DFT results

We ran HSE12s on the Ga2Al3As2Sb3 (11-20) surface in No. 160 (8.4 Å thin film) and found that its electron affinity is 3.95 eV.
We ran DFT-r2SCAN on Sc4TaP3N2 in No. 44 and found that its density of states within about 0.4 eV of the Fermi level is 0.231 states/eV per atom.
We ran DFT-HSE06 on the Ta3Mo (100) surface in No. 139 (9.2 Å thin film) and found that its density of states within about 0.2 eV of the Fermi level is 0.781 states/eV per atom.
We ran DFT-r2SCAN on CdPbAsSb in No. 8 and found that its lattice constant a is 7.841 Å, its lattice constant b is 4.538 Å, its lattice constant c is 7.870 Å, its density is 6.497 g/cm³, its mean distance to the nearest neighbour is 2.731 Å and its mean distance from Pb to its 4 nearest neighbours is 2.875 Å.
We ran DFT-PBEsol on a neutral O vacancy (site 3 of 5) in ScAgH4Cr2O10 in P-1 (36-atom cell, from the pure elements) and found that its defect formation energy is 2.34 eV.
We ran GAM on Ge_O (site 1 of 4) in Ba2ZnO3 in No. 15 (on 1 of 12 sublattice sites) (remark: doubtful: it includes the strain energy of another functional's geometry) and found that its substitution energy is 5.40 eV.
We ran WC on S_Se (site 3 of 4) in Pt5Se8Te2 in No. 164 (on 1 of 24 sublattice sites) and found that its density of states within about 0.4 eV of the Fermi level is 0.311 states/eV per atom.
When MnPtGe in No. 187 is calculated with DFT (LDA) (remark: doubtful: it includes the strain energy of another functional's geometry), the energy of formation is -0.14 eV/atom.
We ran DFT-r2SCAN on Cd_Ni in InNiO3 in No. 161 (on 1 of 8 sublattice sites) (remark: doubtful) and found that its net spin moment of the cell is 6 μB.
We ran HSE12s on In3GaAl2As6 in No. 8 and found that its calculated band gap is 1.26 eV.
When the Pd2TeSe6 (0001) surface in No. 162 (19.4 Å thin film) is calculated with HISS (remark: doubtful: it includes the strain energy of another functional's geometry), the surface energy is 0.08 J/m2.
We ran DFT-PBEsol on Cs2RbMnO4 in No. 44 and found that its lowest optical phonon at the zone centre (negative if imaginary) is 46.73 cm⁻¹.